DFT results

Formula & Space group & System & Functional & Remark & Result \\
\hline
Sc3CuZn3Si2 & P-62m & (10-10) surface, 22.1 Å film & DFT (r2SCAN) & - & DOS near E$_F$ (about ±0.2 eV) 0.351 states/eV per atom \\
Ca3InGa & Cmcm & (001) surface, 7.9 Å film & hybrid DFT (HSE06) & doubtful & DOS near E$_F$ (about ±0.2 eV) 0.662 states/eV per atom \\
Ag-In compound Ag$_2$In$_3$ & C2/m & (110) surface plane, 9.0 Å thick & TM & doubtful & DOS near E$_F$ (about ±0.2 eV) 0.354 states/eV per atom \\
Pu-Rh-In compound Pu$_2$Rh$_2$In & P4/mbm & (100) surface plane, 3.7 Å thick & PBEsol+SOC & - & DOS near E$_F$ (about ±0.2 eV) 2.949 states/eV per atom; maximum local spin moment 4.713 μB; maximum absolute site-resolved orbital moment m$_{orb}$ 2.929 μB \\
ScTiIr & Pnma & (001) surface, 7.7 Å film & r²SCAN+SOC & - & DOS near E$_F$ (about ±0.2 eV) 0.994 states/eV per atom \\
TaCu2Al & P4mm & (110) surface, 6.0 Å film & HISS & - & DOS near E$_F$ (about ±0.2 eV) 0.374 states/eV per atom \\
Cr-Rh compound CrRh$_8$ & I4/mmm & (100) surface plane, 8.0 Å thick & DFT (r2SCAN) & - & DOS near E$_F$ (about ±0.2 eV) 1.170 states/eV per atom \\
Sc2InS & R3m & (11-20) surface, 8.8 Å film & r²SCAN+SOC & - & DOS near E$_F$ (about ±0.2 eV) 0.695 states/eV per atom \\
Ru-Rh-Al compound RuRh$_5$Al$_6$ & Immm & (001) surface plane, 18.9 Å thick & HSE03 & - & DOS near E$_F$ (about ±0.2 eV) 0.221 states/eV per atom \\
Ni-Au-Sn compound NiAuSn$_4$ & P2$_1$/c & (001) surface plane, 6.6 Å thick & DFT (r2SCAN) & - & DOS near E$_F$ (about ±0.2 eV) 0.530 states/eV per atom \\
Pt-Cu compound Pt$_3$Cu$_2$ & P4/m & (110) surface plane, 4.3 Å thick & DFT (PBEsol) & - & DOS near E$_F$ (about ±0.2 eV) 1.156 states/eV per atom \\
GeSbTe$_3$ & R3m & sheet, 3 layers thick & r²SCAN-L & - & DOS near E$_F$ (about ±0.2 eV) 0.497 states/eV per atom \\